Calculated properties

r²SCAN+U run on AlVBO5 [P21/c] finished: computed band-gap energy = 1.27 eV